{"compound": "the reaction MoCl4* + B* → MoCl3* + BCl* on Mo(321) precovered with 16.2 B per nm²", "system": "1.11 nm² cell", "method": "harmonic transition-state theory on RPBE//rev-vdW-DF2", "remark": "a pose with a barely broken bond is lower; an adsorbed state may be short-lived; it may split as it lands; the search may have missed a lower arrangement of the layer; only an estimate, as no saddle converged; may be too fast, as any rise to the separated fragments isn't counted", "lg(k_f/s⁻¹) at 200 °C, site-normalised, unit coverages": 11.7, "lg(k_f/s⁻¹) at 300 °C, site-normalised, unit coverages": 11.9, "lg(k_f/s⁻¹) at 400 °C, site-normalised, unit coverages": 12.1}
{"compound": "adsorbed CH3CH(CH3)NCCH3 → adsorbed CH3C(CH3)NCCH3 + adsorbed H on θ-CuAl2(101) with Al/Cu termination", "method": "harmonic transition-state theory on optB88-vdW//rev-vdW-DF2", "remark": "the same calculation in rev-vdW-DF2 missed its lab check on barriers", "log10 k_fwd (s⁻¹) at 200 °C": -0.4, "log10 k_fwd (s⁻¹) at 300 °C": 1.9, "log10 k_fwd (s⁻¹) at 400 °C": 3.6, "log10 of the reverse rate coefficient in s⁻¹ per surface site at 300 °C, for unit coverages of the reacting species": 7.4}